With transition-state theory on rev-vdW-DF2//r²SCAN+rVV10, we obtain for the etch step (*Ge)(*Si)(*SiH)GeH + H2O(g) → (*Si)(*SiH)GeH(OH) + *GeH (H2O breaking the Ge-Ge back bond) on H-terminated Si0.5Ge0.5(100)-(2×1) with one H per dimer atom (at the Ge that starts bonded to H at 1.54, Si at 2.40, Si at 2.46 and Ge at 2.44 Å, whose 2.44 Å bond breaks, 1.22 nm² cell) (remark: r2SCAN+rVV10 missed its lab check on barriers; one random arrangement of the alloy) a log10 of the rate of crossing the barrier in s⁻¹ (from the gas at 1 Torr, per free site, 25 °C) of -21.3, a log10 of the rate of crossing the barrier in s⁻¹ (from the gas at 1 Torr, per free site, 250 °C) of -11.2, a log10 of the rate of crossing the barrier in s⁻¹ (from the gas at 1 Torr, per free site, 600 °C) of -5.6, a log10 of the rate constant of crossing the barrier in s⁻¹ (from the adsorbed state, 25 °C) of -15.2 and a log10 of the rate constant of crossing the barrier in s⁻¹ (from the adsorbed state, 250 °C) of -3.9. With transition-state theory on r²SCAN+rVV10, we obtain for the etch step (*N)3SiF + FNO(g) → (*N)2SiF2 + *N(NO) (FNO breaking the Si-N back bond) on amorphous Si3N4 with 4.3 F and 4.3 NH per nm² (at the Si that starts bonded to F at 1.58, N at 1.73, N at 1.77 and N at 1.80 Å, whose 1.77 Å bond breaks, 1.16 nm² cell) (remark: this method missed its lab check on barriers; a lower path may exist; its edge-sharing tetrahedra may be unusually reactive; one patch of a glass that a learned potential made; one site of one small amorphous model; the saddle may be that of another motion; the surface is metastable, as it has a lower form) a log10 of the rate of crossing the barrier in s⁻¹ (from the gas at 1 Torr, per free site, 25 °C) of -1.1, a log10 of the rate of crossing the barrier in s⁻¹ (from the gas at 1 Torr, per free site, 250 °C) of -0.3, a log10 of the rate of crossing the barrier in s⁻¹ (from the gas at 1 Torr, per free site, 600 °C) of 0.3, a log10 of the rate constant of crossing the barrier in s⁻¹ (from the adsorbed state, 25 °C) of 2.4, a log10 of the rate constant of crossing the barrier in s⁻¹ (from the adsorbed state, 250 °C) of 6.2 and a log10 of the rate constant of crossing the barrier in s⁻¹ (from the adsorbed state, 600 °C) of 8.2. With transition-state theory on rev-vdW-DF2//r²SCAN+rVV10, we obtain for the etch step CH2F2(g) → CH2F (on 1 O and 1 Sr) + F (on 2 Sr), with the surface's Ti-O and Sr-O parted (CH2F2 breaking its C-F bond) on tetragonal SrTiO3(001) (clean, SrO-terminated) (1.21 nm² cell) (remark: not checked against measurements) a log10 of the rate of crossing the barrier in s⁻¹ (from the gas at 1 Torr, per free site, 25 °C) of -19.9, a log10 of the rate of crossing the barrier in s⁻¹ (from the gas at 1 Torr, per free site, 250 °C) of -10.6, a log10 of the rate of crossing the barrier in s⁻¹ (from the gas at 1 Torr, per free site, 600 °C) of -5.4, a log10 of the rate constant of crossing the barrier in s⁻¹ (from the adsorbed state, 25 °C) of -16.3, a log10 of the rate constant of crossing the barrier in s⁻¹ (from the adsorbed state, 250 °C) of -4.0 and a log10 of the rate constant of crossing the barrier in s⁻¹ (from the adsorbed state, 600 °C) of 2.6. With transition-state theory on r²SCAN+rVV10, we obtain for the etch step (*Si)2CH2 + H(g) → (*Si)CH3 + *Si• (H• breaking the C-Si back bond, from the C side; once the site has reacted with 1 H2) on SiC (4H polytype, (000-1) surface, each top C singly H-terminated) (0.98 nm² cell) (remark: this method missed its lab check on barriers; a lower path may exist; for an etchant aimed at that atom, though a free one may go elsewhere; on the hexagonally stacked one of this polytype's two terraces; semilocal DFT tends to lower or remove radicals' barriers) a log10 of the rate of crossing the barrier in s⁻¹ (from the gas at 1 Torr, per free site, 25 °C) of 0.6, a log10 of the rate of crossing the barrier in s⁻¹ (from the gas at 1 Torr, per free site, 250 °C) of 2.5 and a log10 of the rate of crossing the barrier in s⁻¹ (from the gas at 1 Torr, per free site, 600 °C) of 3.6.